| Formula | System | Theory | Remark | Result |
|---|---|---|---|---|
| amorphous InGaZnO4 with 6.9 OH groups/nm² | C atom (in CH3Ga; bonded to 3 H and Ga) of the adsorbed product of the step O-H* + O-GaMe2* → (O)2GaMe* + CH4 (earlier: GaMe3 binds at O-H and loses Me as CH4), coverage 0.86 per nm² | PBEsol ΔSCF on r2SCAN+rVV10 geometries | not checked against measurements; one small patch, and a learned potential made the glass; the surface is metastable, as it has a lower form; the product may have lower forms | C 1s core-electron binding energy shift (ΔCEBE) from C attached to 3 H and one Ga in gaseous Me3Ga -0.48 eV |
| SiO2(101) (α-cristobalite, single SiOH: 4.9 nm⁻²) | C atom (in C8H12HfNO2; bonded to H, 2 C and Hf; one of 5 alike) of the adsorbed product of the step O-Hf(C5H5)(NMe2)2* + HCOOH → O-Hf(C5H5)(NMe2)(O2CH)* + HNMe2 (earlier: HfCp(NMe2)3 binds at O-H and loses NMe2 as HNMe2), coverage 0.61 per nm² | HSE06 ΔSCF on r2SCAN+rVV10 geometries | not checked against measurements; the product may have lower forms | shift in carbon 1s binding energy from that of carbon bonded to H, 2 C and Hf in gaseous cyclopentadienyltris(dimethylamido)hafnium 0.42 eV |
| clean Ir(111) | C atom (in C4H10NSi; bonded to 2 H, N and C; one of 2 alike) of reacted SiH3(NEt2) (split into C4H10NSi (on Ir) and 3 × H (on Ir)), coverage 0.98 per nm² | RPBE ΔSCF on r2SCAN+rVV10 geometries | not checked against measurements; other products may be lower; the hole is probably overscreened in this small cell; a charge-transfer final state, so the main line may lie higher | core-level C 1s binding-energy shift (relative to C bonded to 2 H, N and C in gaseous SiH3(NEt2), after adding the adsorbate-free surface's work function) -0.30 eV |
| O(2×1)/Mo(110) with threefold-hollow adsorption at θ_O = 0.5 | C atom (bonded to H, 2 C and Ru; one of 4 alike) of intact adsorbed tricarbonyl(1,3-cyclohexadiene)ruthenium, coverage 0.89 per nm² | RPBE ΔSCF on r2SCAN+rVV10 geometries | not checked against measurements; at best metastable, as a reacted form is lower | core-level C 1s binding-energy shift (relative to C bonded to H, 2 C and Ru in gaseous Ru(chd)(CO)3, 1.41, 1.43 and 2.19 Å from its heavy neighbours, after adding the adsorbate-free surface's work function) -1.37 eV |
| hydroxylated monoclinic HfO2(-111), with 2.3 terminal OH and 2.3 bridging OH per nm² | C atom (in C5H9O2; bonded to 4 C) of reacted tBuCOOH (split into C5H9O2 (on Hf) and H (on O)), coverage 0.76 per nm² | PBEsol ΔSCF on r2SCAN+rVV10 geometries | not checked against measurements; other products may be lower | core-level C 1s binding-energy shift (relative to C bonded to 4 C in gaseous tBuCOOH) -0.75 eV |
| (0001) surface of ruthenium with every fcc hollow occupied by one hydrogen atom | C atom (bonded to 2 C, and to 2 Ru of the surface) of intact adsorbed 3-hexyne, coverage 0.99 per nm² | RPBE ΔSCF on r2SCAN+rVV10 geometries | not checked against measurements; at best metastable, as a reacted form is lower; a bond of the surface opens | core-level C 1s binding-energy shift (relative to C bonded to 2 C in gaseous hexyne, after adding the adsorbate-free surface's work function) -1.08 eV |
| diamond cubic Si | defect pair of interstitial F and interstitial C, charge -1, atom: C with 3 Si at 1.76 to 1.82 Å, part of the defect | HSE06 ΔSCF on r2SCAN geometries | such values missed their lab check; one k-point can split like atoms by about 0.3 eV | C 1s core-level shift with respect to C_Si in the 0 charge state -3.03 eV |
| hydroxylated α-Al2O3(0001), with 15.3 bridging OH per nm² | C atom (bonded to 3 H and Al) of intact adsorbed AlMe, coverage 0.73 per nm² | r2SCAN ΔSCF on r2SCAN+rVV10 geometries | not checked against measurements; at best metastable, as a reacted form is lower; a bond of the surface opens | core-level C 1s binding-energy shift (relative to C bonded to 3 H and Al in gaseous AlMe) -2.68 eV; initial-state part of the C 1s shift (relative to C bonded to 3 H and Al in gaseous AlMe) -1.54 eV; final-state (screening) part of the C 1s shift (relative to C bonded to 3 H and Al in gaseous AlMe) -1.14 eV |